When gaseous [Be(OH)2]2 is calculated with PBE0-D3(BJ), the shortest Be-O distance (centre to ligand) is 1.451 Å, the longest Be-O distance (centre to ligand) is 1.583 Å, the intrinsic atomic orbital charge on the central Be is 1.64 e, the Bader charge on the central Be is 1.74 e and the distance between the two central atoms is 2.239 Å. When gaseous [Be(OMe)2]2 is calculated with PBE0-D3(BJ), the shortest Be-O distance (centre to ligand) is 1.446 Å, the longest Be-O distance (centre to ligand) is 1.576 Å, the intrinsic atomic orbital charge on the central Be is 1.63 e, the Bader charge on the central Be is 1.73 e and the distance between the two central atoms is 2.207 Å.